DFT results

At the DFT (PBE) level, Ru2Co2NiSi10 (R3m) (+0.75% uniaxial strain along [0001]) shows a cell length a of 3.798 Å, a lattice constant c of 49.91 Å, a calculated density of 5.269 g cm⁻³, a mean nearest-neighbour distance of 2.355 Å, a smallest first-neighbour distance of nickel of 2.340 Å and a maximum first-shell Ni–neighbour separation r_max of 2.382 Å. At the PBE+U level, Rb3CuMnO4 (Cmcm) shows a cell length a of 6.441 Å, a unit-cell edge length b of 9.768 Å and a lattice constant c of 11.30 Å.